Simulation summary

Crystal & Symmetry & Functional & Result \\
\hline
PtPb & P63/mmc & DFT-PBEsol & DOS near E$_F$ (about ±0.4 eV) 0.468 states/eV per atom; highest zone-center phonon frequency of the computed cell 167.7 cm⁻¹ \\
AuCuIn$_2$Ni & Cm, No. 8 & SCAN+rVV10 & DOS near E$_F$ (about ±0.4 eV) 0.399 states/eV per atom \\
ordered PbGe$_{0.5}$Sn$_{0.5}$ & R$\bar{3}$m, No. 166 & rev-vdW-DF2 & DOS near E$_F$ (about ±0.4 eV) 0.248 states/eV per atom \\
HfLaO$_6$Sr$_2$ & C2/m, No. 12 & DFT-PBEsol & DOS near E$_F$ (about ±0.4 eV) 0.899 states/eV per atom; polycrystalline shear modulus in the Voigt-Reuss-Hill approximation 39.80 GPa; Young's modulus E in the Hill approximation 106.7 GPa; highest zone-center phonon frequency of the computed cell 678.9 cm⁻¹; Voigt-Reuss-Hill Poisson ratio ν$_{VRH}$ 0.341; aggregate compressional wave velocity V$_P$ 5.093 km/s \\
Ge2SSeTe2 & P3m1 & HSE06+D3(BJ) & DOS near E$_F$ (about ±0.4 eV) 0.374 states/eV per atom \\
CMgSnTi$_2$ & P4/mmm, No. 123 & DFT (LDA) & DOS near E$_F$ (about ±0.4 eV) 0.755 states/eV per atom \\
As$_2$SbSc$_6$Se$_3$ & C2/m, No. 12 & HISS+SOC & DOS near E$_F$ (about ±0.4 eV) 0.333 states/eV per atom \\
ordered Ba$_{0.375}$Sr$_{0.625}$Pb$_2$ & Pm, No. 6 & mBEEF & DOS near E$_F$ (about ±0.4 eV) 0.436 states/eV per atom \\